## h-boron nitride (P6_3/mmc, no. 194), defect pair of a magnesium dopant on a boron site and a silicon dopant on a boron site (MgB–SiB), at the measured lattice, charge +1, spin 1/2, about C1 symmetry, nucleus: N with 2 B at 1.43 to 1.44 Å and 1 Mg at 2.00 Å, with the most spin
PBEsol on HSE06 geometries results
a_iso(¹⁴N): 32.4 MHz
¹⁴N dipolar HFCC A_dip (A∥ = A_iso + 2A_dip): 27.5 MHz
CQ(¹⁴N): 2.87 MHz
spin-up minus spin-down electron count in the atom's Voronoi cell: 0.535 electrons

## wurtzite AlN (P63mc), Ge on Al's site next to S on N's site, charge -1, spin 1/2, about Cs symmetry, nucleus: N with 4 Al at 1.86 to 1.91 Å, 3.16 Å from the atom with the most spin
DD-PBE0 on HSE06 geometries results
a_iso(¹⁴N): 18.9 MHz
¹⁴N dipolar HFCC A_dip (A∥ = A_iso + 2A_dip): 1.52 MHz
CQ(¹⁴N): -0.28 MHz
spin-up minus spin-down electron count in the atom's Voronoi cell: 0.042 electrons

## wurtzite gallium mononitride, palladium dopant on a gallium site (PdGa), charge 0, spin 3/2, about C3v symmetry, nucleus: N with 3 Ga at 1.93 to 1.94 Å and 1 Pd at 2.09 Å, 2.09 Å from the atom with the most spin, mean of 4 alike
r2SCAN on HSE06 geometries results
remark: in a test radical the isotropic part was over 25% off the all-electron value
a_iso(¹⁴N): 13.8 MHz
¹⁴N dipolar HFCC A_dip (A∥ = A_iso + 2A_dip): 4.16 MHz